Simulation summary

formula & case & theory & remark & result \\
\hline
α-Ga$_{2}$O$_{3}$ (R-3c) with Ge at 6.25% of the Ga positions and a dopant density of 2.6 × 10²¹ /cm³ & without spin-orbit coupling, periodic arrangement of neutral dopant atoms, undoped bulk r2SCAN cell dimensions & LAK on r2SCAN geometries & the same calculation in HSE06 missed its lab check & m*$_{opt}$ ∥ c (undoped host, rigid bands, same n) 0.559 m_e; rigid-band optical mass m*$_{opt}$ perpendicular to c of the undoped crystal at matched electron density 0.521 m_e \\
germanium-doped P6₃mc ZnO with 2.08% substitution on the zinc sublattice (8.8×10²⁰ dopant atoms/cm³) & periodic impurity array (q = 0), undoped r2SCAN latt. params., site sym. 3m, w/o SOC & TASK on r2SCAN geometries & the same calculation in HSE06 missed its lab check & m*$_{opt}$ ∥ c (undoped host, rigid bands, same n) 0.491 m_e; rigid-band optical mass m*$_{opt}$ perpendicular to c of the undoped crystal at matched electron density 0.513 m_e \\
wz-CdS (P6_3mc) with 2.78% In substitution on the Cd sublattice, 5.5×10²⁰ cm⁻³ & periodically arranged neutral impurities, cell dimensions from r2SCAN+rVV10 for the undoped crystal, no spin-orbit interaction & HSE06 on r2SCAN geometries & this method missed its lab check & m*$_{opt}$ ∥ c (undoped host, rigid bands, same n) 0.338 m_e; rigid-band optical mass m*$_{opt}$ perpendicular to c of the undoped crystal at matched electron density 0.370 m_e \\
InGaZnO4 (R3m) with Ta on 11.1% of the Ga sites (1.4×10²¹ cm⁻³) & crystal with Ga and Zn in separate layers, periodic array of neutral dopants, at the undoped r2SCAN lattice, site symmetry m, no spin-orbit coupling & HSE06 on r2SCAN geometries & this method missed its lab check; another form is close in energy, and other methods may prefer it & m*$_{opt}$ ∥ c (undoped host, rigid bands, same n) 1.05 m_e; rigid-band optical mass m*$_{opt}$ perpendicular to c of the undoped crystal at matched electron density 0.514 m_e \\
GaAlAs2 (P-4m2) with Be on 6.25% of the Ga sites (6.8×10²⁰ cm⁻³) & ordered alloy, periodic array of neutral dopants, at the undoped r2SCAN lattice, no spin-orbit coupling & r²SCAN & the same calculation in HSE06 missed its lab check & optical effective mass along c of the undoped host in the rigid-band approximation at the same hole concentration 0.482 m_e; rigid-band basal-plane (⊥ c) hole optical mass of the dopant-free host at the same carrier concentration 0.485 m_e \\
InAlP2 (P-4m2) with Se on 1.56% of the P sites (3.4×10²⁰ cm⁻³) & ordered alloy, periodic array of neutral dopants, at the undoped r2SCAN lattice, no spin-orbit coupling & r²SCAN & the same calculation in HSE06 missed its lab check & m*$_{opt}$ ∥ c (undoped host, rigid bands, same n) 0.318 m_e; rigid-band optical mass m*$_{opt}$ perpendicular to c of the undoped crystal at matched electron density 0.517 m_e \\
Bi-substituted Si$_{3}$Ge (P-4m2, 3.12% of Ge atoms replaced, dopant density 3.8×10²⁰ cm⁻³) & ordered alloy, periodically repeated neutral dopants, lattice constants fixed at the undoped r2SCAN values, no SOC & r²SCAN & the same calculation in HSE06 missed its lab check & m*$_{opt}$ ∥ c (undoped host, rigid bands, same n) 0.362 m_e; rigid-band optical mass m*$_{opt}$ perpendicular to c of the undoped crystal at matched electron density 0.479 m_e \\
2H-WS$_{2}$ (P63/mmc) with a substitutional Sb_S density of 7.7×10²⁰ cm⁻³ (2.08% of the S sublattice) & layered bulk, periodic dopants (q = 0), undoped r2SCAN+rVV10 cell, w/o SOC & r2SCAN on r2SCAN+rVV10 geometries & the same calculation in HSE06 missed its lab check & optical effective mass along c of the undoped host in the rigid-band approximation at the same hole concentration 0.957 m_e; rigid-band basal-plane (⊥ c) hole optical mass of the dopant-free host at the same carrier concentration 0.728 m_e \\
Zn$_{2}$SnO$_{4}$ (P$_{4122}$) with 12.5% of the Sn sites occupied by Sb (1.5×10²¹ cm⁻³) & without spin-orbit coupling, periodic arrangement of neutral dopant atoms, undoped bulk r2SCAN cell dimensions & TASK on r2SCAN geometries & the same calculation in HSE06 missed its lab check & m*$_{opt}$ ∥ c (undoped host, rigid bands, same n) 0.482 m_e; rigid-band optical mass m*$_{opt}$ perpendicular to c of the undoped crystal at matched electron density 0.489 m_e \\
Sb-substituted Si$_{3}$Ge (P-4m2, 1.04% of Si atoms replaced, dopant density 3.8×10²⁰ cm⁻³) & ordered alloy host, neutral dopants in a periodic supercell, site with 2 Si and 2 Ge neighbors, lattice fixed at undoped r2SCAN values, C$_{2v}$ site, without spin-orbit coupling & r²SCAN & the same calculation in HSE06 missed its lab check; another form is close in energy, and other methods may prefer it & m*$_{opt}$ ∥ c (undoped host, rigid bands, same n) 0.362 m_e; rigid-band optical mass m*$_{opt}$ perpendicular to c of the undoped crystal at matched electron density 0.479 m_e \\
substitutionally N-doped HfS$_{2}$ (P-3m1, 5.56% of S sites, 1.7×10²¹ cm⁻³) & layered bulk, periodic dopants (q = 0), undoped r2SCAN+rVV10 cell, w/o SOC & TASK on r2SCAN+rVV10 geometries & the same calculation in HSE06 missed its lab check & optical effective mass along c of the undoped host in the rigid-band approximation at the same hole concentration 0.657 m_e; rigid-band basal-plane (⊥ c) hole optical mass of the dopant-free host at the same carrier concentration 1.23 m_e \\